DFT results

formula, space group, case, functional, electronic density of states near the Fermi level (within about 0.4 eV) [states/eV per atom]
Au₃Zr, "Pmmn, #59", "neutral native gold interstitial (Auᵢ), calculated in a cell of 32 atoms", r2SCAN+D3(BJ)-ATM, 0.387
B2 nickel monoaluminide, -, "hafnium on the aluminum site (HfAl), Hf doping level: 12.5%", DFT-r2SCAN, 0.474
Ca2Pt6Si3, P31m, "Sn substituting for Si, 1 in 9", WC, 0.398
Cu₃GaOs₄La₂C₂, "I4mm, #107", -, DFT-HSE06, 0.423
Al₅ZnS₈, "I-4m2, #119", "neutral aluminum vacancy (VAl) (4-fold site), calculated in a cell of 28 atoms", DFT-HSE06, 0.158
Hf4S5Te3, Pm, -, r2SCAN+D3(BJ), 0.113
Nb2GaC MAX phase, P63/mmc, -, DFT-PBEsol, 0.406
GaCu₃CdMg, "P6₃mc, #186", -, optB86b-vdW, 0.202